crystal; symmetry; theory; longitudinal sound velocity vl (polycrystalline) [km s⁻¹]; speed of sound (shear waves, polycrystal) [km s⁻¹]; Debye characteristic temperature from elastic data [K]
Heusler Co2SnV; -; PET-OMat-S (machine-learned potential); 5.341; 2.604; 364.9
Ca8Rh intermetallic; #225; LDA; 4.158; 2.192; 223.8